Simulation summary

- Al4 As3 P1 (P-43m, #215): r²SCAN empirical Vickers hardness estimate 7.080 GPa, longitudinal acoustic velocity (polycrystalline average) 6.481 km s⁻¹, vt (polycrystal) 3.716 km s⁻¹, Debye temperature from elastic constants 437.1 K